Simulation summary

When orthorhombic CrVTe₄ (Pmn2₁) is calculated with r²SCAN+rVV10, the largest local moment is 2.99 μ_B, the saturation magnetization is 0.38 T, the abs(P(EF)) is 33 % and the energy by which FM order is favored over the best competing order is 12 meV per magnetic atom.
We ran r²SCAN+U on AlV2O4 (I41/amd) and found that its shear modulus is 93 GPa and its E-modulus is 243 GPa.
When orthorhombic VPd₂(031) (Immm) is calculated with DFT (r2SCAN), the surface energy is 1.83 J m⁻².
We ran r²SCAN+rVV10 on triclinic Cu₂PF (P1̄) (spin polarization neglected) and found that its volumetric mass density is 5.44 g cm⁻³, its energy of cohesion is 4.02 eV atom⁻¹ and its total DOS at the Fermi energy is 0.244 per eV per atom.
We ran r²SCAN+rVV10 on tetragonal Cu₂MnWTe₅ (P4̄2₁m) and found that its volumetric mass density is 6.62 g cm⁻³, its energy relative to competing phases is 45 meV per atom and its energy of cohesion is 3.79 eV atom⁻¹.
When monoclinic SrGeO₂ (P2₁/m) is calculated with DFT (r2SCAN), the magnetic moment per atom is 0.00 μB/atom.
When triclinic K₄LiSn₂N₃ (P1) is calculated with DFT (r2SCAN), the formation energy per atom is -0.23 eV atom⁻¹.
We ran hybrid DFT (HSE06) on MnGa(AsO4)2 (I-4) and found that its calculated minimum vertical gap between the valence and conduction bands is 3.63 eV, its volumetric mass density is 3.41 g cm⁻³ and its energy relative to competing phases is 49 meV per atom.
We ran hybrid DFT (HSE06) on alpha-rhombohedral boron and found that its calculated minimum vertical gap between the valence and conduction bands is 2.50 eV. In the lab, B (amorphous) shows a smallest direct gap of 1.38 eV (film, from spectral dependence of imaginary permittivity, optical constants).
We ran DFT (r2SCAN) on ZnTa2N4 (P-3m1) and found that its magnetic moment per atom is 0.00 μB/atom.
When cubic AgGa₄GeSb₃ (P4̄3m) is calculated with r²SCAN+D4, the formation energy per atom is -0.04 eV atom⁻¹.
We ran DFT (r2SCAN) on trigonal Ni₂CuC₂ (P3̄m1) and found that its formation energy per atom is 0.27 eV atom⁻¹.